r²SCAN+D4 run on ordered Hf0.2Ti0.8Se2 [C2/m] finished: compression modulus = 33 GPa
r²SCAN+U+rVV10 run on BiO2 (bismuth tetroxide) [C2/c] finished: theoretical density = 9.54 g/cc, E_hull (compound itself excluded from the hull) = -23 meV atom⁻¹